Calculated properties

## gaseous Mo(NtBu), name: (tert-butylimido)molybdenum
B2GP-PLYP-D3(BJ)//ωB97X-D3(BJ) results
remark: not checked against measurements; a ground state's spin is unsure; spin-contaminated
vertical ionization energy: 6.03 eV
adiabatic ionization energy: 6.00 eV
vertical electron affinity: 0.27 eV
adiabatic electron affinity: 0.62 eV

## gaseous MgCl(OEt), name: chloro(ethoxo)magnesium
r²SCAN-D4//ωB97X-D3(BJ) results
remark: not checked against measurements
vertical ionization energy: 9.32 eV
adiabatic ionization energy: 9.00 eV
vertical electron affinity: 0.29 eV
adiabatic electron affinity: 0.85 eV
anion vertical detachment energy: 1.72 eV